Simulation summary

Calculations on a (110) slab of CsCl-type caesium hydride (10.5 Å slab) with DFT-PBEsol yield a surface energy of 0.19 J m-2.
Calculations on a (100) slab of TiMn₂Ga₅ [I4/mmm] (9.5 Å slab) with vdW-DF-C09 yield a workfunction of 4.35 eV.
With MACE-MPA-0 (machine-learned potential), we obtain for Mn₂Fe₃Co₂ [C2/m] (remark: without LO-TO splitting) a highest optical phonon frequency at Γ of 258 cm-1.
Calculations on a (112̄0) slab of YGa₃Al₂ [P3̄m1] (4.5 Å slab) with r²SCAN+SOC yield a workfunction of 4.12 eV.
Calculations on a W dopant on a Mo site (WMo) in Ti₂MoSi₂ [P4/mbm] (1/6 substitution) with DFT-r2SCAN yield a lattice parameter a of 6.513 Å, a c lattice constant of 3.474 Å, a doped-site bond distance d_avg, averaged over the 4 nearest neighbours of 2.563 Å and a relative change in mean atomic volume of -0.088 %.
With DFT-r2SCAN, we obtain for Sr₂As [I4/mmm] a volume of 32.7 Å³/atom.
With DFT (LDA), we obtain for a (001) slab of WIr₈ [I4/mmm] (3.8 Å slab) (remark: doubtful) an electronic density of states near the Fermi level (within about 0.2 eV) of 1.702 states/eV per atom.
Calculations on the (110) surface of NaBa2O6I [Fm-3m] (11.7 Å film) with DFT-HSE06 yield a computed bandgap of 4.08 eV.
Calculations on a 2D sheet of NbW₄S₅Se₅ with DFT-HSE06 (remark: doubtful) yield a workfunction of 5.76 eV.
Calculations on a Cu dopant on a Fe site (CuFe) in FeNiSnO₄ [Imma] (1/4 substitution) with r²SCAN+rVV10 yield a spin polarization near the Fermi level of -61.28 %, a total magnetic moment per cell of 5.016 μB and a largest local spin magnetic moment μ_spin of 3.553 μB.
With WC, we obtain for CsRbLiCdF₆ [F4̄3m] (remark: doubtful: it includes the strain energy of another functional's geometry) an enthalpy of mixing ΔH_mix from the Fm3̄m end members Rb₂LiCdF₆ and Cs₂LiCdF₆ of 3.149 meV atom⁻¹.
With DFT-r2SCAN, we obtain for CaAg5 [F-43m] an electronic density of states near the Fermi level (within about 0.4 eV) of 0.376 states/eV per atom.